formula & symmetry & functional & volume per atom [Å3/atom] \\
\hline
ErCrF6 & P312 & r2SCAN+U & 13.5 \\